Simulation summary

Formula  Symmetry  System  Functional  Result
AgInGeO4  I-4  -  DFT (PBEsol)  bulk modulus 61 GPa
SrSbNO2  Ima2  -  r2SCAN meta-GGA  hole mass (harmonic mean over directions) 1.262 m_e
Al4PAsSb2  R3m  -  CAM-B3LYP+SOC  computed smallest direct gap 3.613 eV; shear modulus (Hill average) 43.96 GPa; Young's modulus (Hill average) 108.8 GPa; elastic constant C11 132.6 GPa; elastic constant C12 38.39 GPa; elastic constant C13 32.89 GPa
HfTaSi2O7  C2  -  HSE06 hybrid DFT  formation energy -2.65 eV per atom
Pt2Cu5Ni  I4/mmm  -  r2SCAN meta-GGA  volume 12.4 Å³ per atom
RbHgBiBr5Cl  P1  -  DFT (PBEsol)  mean electronic relative permittivity 3.762; long-wavelength refractive index (mean over directions) 1.940
Cu3PS4  Pmn21  -1.6% biaxial strain in the (001) plane  r2SCAN meta-GGA  longest distance from S to its first shell of neighbours 2.297 Å; strain normal to the (001) plane 0.973 %
In4Sn2SeS  I-4  -  BEEF-vdW  formation energy -0.21 eV per atom